At the HSE06+BSE level, monoclinic SO3 in P21/c (+6.75% shear deformation between [001] and [010]) shows a lowest direct exciton binding energy of 2.233 eV, an E_opt (first bright exciton) of 5.805 eV, an E_onset (α = 10 μm⁻¹) of 5.661 eV, a reflectance at 589 nm of 6.735 % and an index of refraction at 589 nm of 1.701.